C12H12CuN8 (space group P-1) was studied in HSE06, where its calculated smallest direct band-gap energy Eg,dir equals 2.70 eV.

O8SnTaTi2 (space group Cmmm) was studied in r2SCAN+U, where its calculated smallest direct band-gap energy Eg,dir equals 0.62 eV and its calculated SOC-corrected band gap equals 0.62 eV.

AsNaO6Ti2 (space group C2/c) was studied in r2SCAN, where its calculated smallest direct band-gap energy Eg,dir equals 3.39 eV.

Within HSE06, BaO6W2 (space group C2/m) is found to have a calculated smallest direct band-gap energy Eg,dir of 1.92 eV.

K6BaBr8 (space group Fm-3m) was studied in HSE06, where its calculated smallest direct band-gap energy Eg,dir equals 5.76 eV, its calculated SOC-corrected band gap equals 5.58 eV and its calculated min. direct gap (incl. SOC) equals 5.58 eV.

Within r2SCAN+rVV10, AuI4Li (space group P21/c) is found to have a calculated smallest direct band-gap energy Eg,dir of 0.85 eV and a calculated SOC-corrected band gap of 0.56 eV.

Within HSE06, Cu3Mo2O10 (space group P21/c) is found to have a calculated smallest direct band-gap energy Eg,dir of 1.27 eV.

Within HSE06, H2InO6Pu (space group P-1) is found to have a calculated smallest direct band-gap energy Eg,dir of 3.10 eV.

Within HSE06, F6KMgMo (space group Imma) is found to have a calculated smallest direct band-gap energy Eg,dir of 4.02 eV.

Within HSE06, CdMnI4 (space group C2/m) is found to have a calculated smallest direct band-gap energy Eg,dir of 3.18 eV and a calculated SOC-corrected band gap of 2.75 eV.

Within r2SCAN+rVV10, C11H9N3 (space group P-1) is found to have a calculated smallest direct band-gap energy Eg,dir of 2.79 eV.

Within HSE06, Cs4Mo3O20U3 (space group P1) is found to have a calculated smallest direct band-gap energy Eg,dir of 4.19 eV, a calculated SOC-corrected band gap of 3.70 eV and a calculated min. direct gap (incl. SOC) of 3.70 eV.